Simulation summary

Task: estimate the r²SCAN+rVV10 result for C18H18Bi2Br6S4 [P-1].
Answer: elastic constant C44 9.6 GPa, elastic constant C55 13.3 GPa, elastic constant C66 8.1 GPa, elastic constant C14 4.8 GPa, elastic constant C15 -10.2 GPa and elastic constant C16 -4.7 GPa

Q: What does r2SCAN give for AgCaF3 [Pnma]?
A: The elastic constant C11 is 112 GPa, the elastic constant C12 is 49.5 GPa, the elastic constant C13 is 68.7 GPa, the elastic constant C22 is 98.4 GPa, the elastic constant C23 is 47.1 GPa and the elastic constant C33 is 89.3 GPa.

Task: estimate the r²SCAN+rVV10 result for Ga2SrTe4 [I422].
Answer: elastic constant C11 42.8 GPa, elastic constant C12 21.6 GPa, elastic constant C13 16.5 GPa, elastic constant C33 75.3 GPa, elastic constant C44 20.7 GPa and elastic constant C66 19.5 GPa

Q: What does r2SCAN give for Al3Ga4Y2 [Cmce]?
A: The elastic constant C44 is 38.3 GPa, the elastic constant C55 is 45.9 GPa and the elastic constant C66 is 50.4 GPa.